{"formula": "amorphous InGaZnO4", "case": "Zn atom (bonded to 3 O; 3.94 Å from the defect) at an O vacancy (charge +2; the missing O was bonded to 3 In; nearest metals In at 2.1 Å, In at 2.2 Å, In at 2.4 Å, Ga at 3.2 Å and In at 3.3 Å)", "xc": "DFT-r2SCAN", "remark": "not checked against measurements; a learned potential made the glass; without the cell's charged background, about 0.2 eV higher per unit of positive charge; with the core hole its sign may differ", "Zn 1s binding energy shift in the initial-state approximation, relative to the Zn mean in the pristine film [eV]": 0.91, "Zn 1s BE shift (initial state only, same atom, defective minus pristine) [eV]": 0.11}
{"formula": "amorphous Al2O3 on the (-201) surface of β-Ga2O3", "case": "Al atom (bonded to 4 O at 1.73 to 1.81 Å; 2.1 Å from the defect's centre; 4.0 Å into the amorphous Al2O3 from the interface) at an O vacancy (charge +2; 4.4 Å into the amorphous Al2O3 from the interface) in a stack", "xc": "PBEsol ΔSCF on HSE06 geometries", "remark": "atoms' shifts narrowly missed their lab check; one small model of the interface; the glass has partly ordered; the frozen core made Al's shifts 12% off in test molecules", "core-level shift (CLS) of Al 2p from its mean binding energy inside the pristine (defect-free) amorphous Al2O3 [eV]": 1.30, "initial-state (IS) core-level shift ΔEIS of Al 2p, with the mean binding energy inside the defect-free amorphous Al2O3 taken as zero [eV]": 1.33, "final-state contribution to the Al 2p core-level shift relative to the mean line inside defect-free amorphous Al2O3 [eV]": -0.03}
{"formula": "a-Ta3N5", "case": "one He atom, at one cell's bottleneck, in a ring of 5 Ta and 5 N atoms, centred 1.65 Å from the nearest atom of the undisturbed glass, closest contact He to Ta 2.02 Å", "xc": "transition-state theory on r2SCAN+rVV10", "remark": "not checked against measurements; a learned potential made the glass; bonds of the glass change; uncertain by an order of magnitude or more; a real film may be far more permeable", "log10 permeability coefficient (mol m⁻¹ s⁻¹ Pa⁻¹) for that cell at 25 °C, dilute gas": -44.4, "log10 permeability coefficient (mol m⁻¹ s⁻¹ Pa⁻¹) for that cell at 200 °C, dilute gas": -33.0, "log10 permeability coefficient (mol m⁻¹ s⁻¹ Pa⁻¹) for that cell at 400 °C, dilute gas": -27.3}
{"formula": "gaseous Ir(Me-amd)(C2H4)2", "case": "name: (N,N'-dimethylacetamidinato)bis(ethylene)iridium", "xc": "G0W0@ωB97X-D3(BJ)//ωB97X-D3(BJ)", "remark": "not checked against measurements", "IE of occupied level 1, numbered from the top with degenerate levels merged [eV]": 6.9, "IE of occupied level 2, numbered from the top with degenerate levels merged [eV]": 7.5, "IE of occupied level 3, numbered from the top with degenerate levels merged [eV]": 7.6, "IE of occupied level 4, numbered from the top with degenerate levels merged [eV]": 8.3, "IE of occupied level 5, numbered from the top with degenerate levels merged [eV]": 9.0, "IE of occupied level 6, numbered from the top with degenerate levels merged [eV]": 9.7}
{"formula": "a single Mn adatom on Rh(111) under 1.5% of biaxial tension", "xc": "DFT-PBEsol", "shortest adatom–Rh bond length at the global-minimum site [Å]": 2.44, "height above the topmost atom of the clean surface at the most stable adsorption site [Å]": 1.83, "Bader charge at the most stable site [e]": 0.62, "absolute value of the Hirshfeld-projected spin moment on the adatom, most stable site [Bohr magnetons]": 4.14, "energy cost of moving from the fcc to the hcp hollow [eV]": -0.074}
{"formula": "monoclinic hafnia", "sg": "P2_1/c", "case": "Sr(Hf), -1 charge state, S = 1/2, symmetry close to C1", "xc": "DD-PBE0 on HSE06 geometries", "remark": "this charge is never the stable one", "total spin-up minus spin-down population of the Hf atoms [electrons]": -0.03, "total spin-up minus spin-down population of the O atoms [electrons]": 1.01, "total spin-up minus spin-down population of the Sr atoms [electrons]": 0.02}
{"formula": "beta-silicon nitride", "sg": "P6_3/m", "case": "Ir(Si), q = +1, defect density 1×10²⁰ cm⁻³, without phonon-carrier scattering", "xc": "PBEsol (partly with r2SCAN force constants) + T-matrix and Boltzmann transport", "remark": "the same calculation in r2SCAN missed its lab check on dopants that give free carriers; the defect's scattering is probably a little low; this method makes the pure crystal's conductivity far too high", "average inverse phonon lifetime due to defects at 2 THz [ns⁻¹]": 33, "average inverse phonon lifetime due to defects at 3 THz [ns⁻¹]": 480, "average inverse phonon lifetime due to defects at 4 THz [ns⁻¹]": 350, "average inverse phonon lifetime due to defects at 6 THz [ns⁻¹]": 150, "average inverse phonon lifetime due to defects at 8 THz [ns⁻¹]": 150, "average inverse phonon lifetime due to defects at 12 THz [ns⁻¹]": 140}
{"formula": "a-InGaZnO (In:Ga:Zn = 1:4:1)", "case": "In atom (bonded to 6 O; 3.95 Å from the defect) at an O vacancy (charge +2; the missing O was bonded to 1 In and 2 Ga; nearest metals Ga at 2.1 Å, In at 2.1 Å, Ga at 2.6 Å, Ga at 3.0 Å and In at 3.5 Å)", "xc": "DFT-r2SCAN", "remark": "not checked against measurements; a learned potential made the glass; without the cell's charged background, about 0.2 eV higher per unit of positive charge; with the core hole its sign may differ", "In 1s binding energy shift in the initial-state approximation, relative to the In mean in the pristine film [eV]": -0.03, "In 1s BE shift (initial state only, same atom, defective minus pristine) [eV]": 0.07}